* tetragonal IrCu5 (P4/mmm): DFT-LDA average volume per atom 11 Å^3/atom
* monoclinic Sr2GaTe4 (P2_1/m): PET-OMAD-S (machine-learned potential) average volume per atom 32 Å^3/atom
* cubic TaNbNiAl (F-43m): HSE06 hybrid DFT (remark: doubtful: it includes the strain energy of another functional's geometry) formation energy 0.1 eV/atom
* cubic CaSiSe3 (Pm-3m): HISS compression modulus 66 GPa
* LuGeNO2 (Imma): r2SCAN+rVV10 directional harmonic mean hole mass ⟨1/mh*⟩⁻¹ 0.720 m_e
* BAl4PSb4 (R3m): r2SCAN meta-GGA average volume per atom 25 Å^3/atom
* rhombohedral Ba2CoAl (R3m): r2SCAN meta-GGA density of states N(E) averaged over approximately EF ± 0.2 eV 1.149 states/eV per atom, average electron speed at the Fermi level 2.074 10⁵ m/s, GH 3.61 GPa, VRH Young's modulus 10.09 GPa, stiffness matrix element C11 32.15 GPa, stiffness matrix element C12 22.70 GPa
* cubic Cs3NaNb4O12 (Im-3m): SevenNet-0 (machine-learned potential) (remark: without LO-TO splitting) ω_max(Γ) 759 cm-1
* Cs2H2Te (C2/c), -1% biaxial strain in the (010) plane: DFT-LDA average volume per atom 31 Å^3/atom
* trigonal SnSeO (P3_1): DFT (PBEsol) stiffness matrix element C13 14.27 GPa, stiffness matrix element C33 45.75 GPa, stiffness matrix element C44 14.10 GPa, Poisson's ratio (Voigt–Reuss–Hill average) 0.292, aggregate compressional wave velocity VP 2.625 km s⁻¹, transverse sound velocity vt of the polycrystalline aggregate 1.422 km s⁻¹
* CdHgZn2Te4 (Pm): r2SCAN meta-GGA average volume per atom 32 Å^3/atom
* tetragonal carbon diselenide (CSe2) (P4_2/mnm), at a pressure of 3 GPa: HLE17 CBM effective mass 1.04 m_e
* tetragonal LiNbPt2 (P4/mmm), under biaxial strain of -1% in the (001) plane: DFT (PBEsol) average volume per atom 14 Å^3/atom
* NiAs-type niobium monosulfide (P6_3/mmc), starting prototype: NiAs: LDA (VWN) calculated E_gap 0.0 eV
* monoclinic Pb6CdSnSe8 (P2/m): SevenNet-0 (machine-learned potential) compression modulus 43 GPa
* monoclinic SnGeSe2 (Pm), uniaxial [010] strain of -0.75%: DFT-LDA CBM effective mass 0.32 m_e